monoclinic YScAlN$_3$ (space group C2/m); PBE; minimum distance from Y to its nearest neighbors: 2.320 angstrom; longest Y–neighbour distance in the first coordination sphere: 2.425 angstrom
monoclinic Y$_2$GeSiO$_7$ (space group Pm); PBE; minimum distance from Y to its nearest neighbors: 2.204 angstrom; longest Y–neighbour distance in the first coordination sphere: 2.543 angstrom
rhombohedral LaYAl$_2$O$_6$ (space group R32), -2% biaxial strain parallel to (10-10); PBEsol (remark: doubtful: the cells may differ in a second way, such as a distortion that only some of them made, so their differences needn't come from the stated change); minimum distance from Y to its nearest neighbors: 2.285 angstrom; longest Y–neighbour distance in the first coordination sphere: 2.309 angstrom
fergusonite YNbO$_4$ (space group C2/c); PBEsol; minimum distance from Y to its nearest neighbors: 2.294 angstrom; longest Y–neighbour distance in the first coordination sphere: 2.403 angstrom
monoclinic Y$_2$Sc$_3$N$_5$ (space group C2/m); PBEsol; minimum distance from Y to its nearest neighbors: 2.316 angstrom; longest Y–neighbour distance in the first coordination sphere: 2.392 angstrom
monoclinic La$_2$YLuO$_6$ (space group Pm); PBE; minimum distance from Y to its nearest neighbors: 2.219 angstrom; longest Y–neighbour distance in the first coordination sphere: 2.752 angstrom
monoclinic YGaAl$_4$N$_6$ (space group Cm); PBE; minimum distance from Y to its nearest neighbors: 2.140 angstrom; longest Y–neighbour distance in the first coordination sphere: 2.307 angstrom
monoclinic YLuSi$_2$O$_7$ (space group C2); PBEsol; minimum distance from Y to its nearest neighbors: 2.222 angstrom; longest Y–neighbour distance in the first coordination sphere: 2.334 angstrom
monoclinic Y$_4$AsO$_4$Cl (space group P2/m); r²SCAN; minimum distance from Y to its nearest neighbors: 2.232 angstrom; longest Y–neighbour distance in the first coordination sphere: 2.350 angstrom
trigonal LaYO$_3$ (space group P3m1), -2.4% biaxial strain parallel to (0001); PBEsol (remark: doubtful); minimum distance from Y to its nearest neighbors: 2.183 angstrom; longest Y–neighbour distance in the first coordination sphere: 2.236 angstrom
monoclinic Y$_2$AlBN$_4$ (space group Cm); r²SCAN; minimum distance from Y to its nearest neighbors: 2.177 angstrom; longest Y–neighbour distance in the first coordination sphere: 2.811 angstrom
monoclinic YPd$_3$N$_2$I$_2$ (space group Cc); PBE; minimum distance from Y to its nearest neighbors: 2.248 angstrom; longest Y–neighbour distance in the first coordination sphere: 2.320 angstrom